Computed values

AlIn$_4$P$_4$Sb (space group Imm2, No. 44), -1.5% biaxial strain in the (001) plane / r²SCAN / average volume per atom 25.8 Å3/atom
C4H6N4O3S2 (space group P-1), at 1 GPa / rVV10 / computed energy gap 3.06 eV
AlB$_2$N$_8$Sc$_5$ (space group P3m1, No. 156), at 3 GPa / HSE / computed energy gap 2.93 eV
MoNbW$_5$ (space group Fmm2, No. 42), -1% biaxial strain in the (010) plane / HSE03 / D(E) averaged from about 0.2 eV below to about 0.2 eV above E$_F$ 0.345 states/eV per atom
Li$_4$LuSc$_3$Te$_8$ (space group C2/m, No. 12) / SCAN / computed minimum direct band gap 0.825 eV
Ag2Bi2ZrO4Se2 (space group I4/mmm), -0.75% biaxial strain in the (001) plane / GGA-PBEsol / average volume per atom 16.1 Å3/atom
LaY2Co2B2C3 (space group I4/mmm) / OFR2 / computed energy gap 0.00 eV
MoN$_5$Zr$_4$ (space group R-3m, No. 166) / r2SCAN+rVV10 (remark: doubtful: it includes the strain energy of another functional's geometry) / formation energy per atom -1.71 eV per atom
Hf$_2$RuTi (space group P4/mmm, No. 123), -0.75% biaxial strain in the (001) plane / TPSS / average volume per atom 18.0 Å3/atom
MgO$_8$P$_4$ (space group P-1, No. 2) / MACE-MPA-0 (machine-learned potential) / K$_0$ 26 GPa
In3Ga2SbAs4 (space group Cm) / PET-OMAD-S (machine-learned potential) / Debye temperature from elastic constants 239.9 K
trirutile lithium hexafluorotitanate, +2.4% biaxial strain in the (100) plane, other dimensions held / r²SCAN / average nearest-neighbor distance 1.916 Å / minimum first-shell distance around F 1.884 Å / first-shell F bond distance (max.) 2.115 Å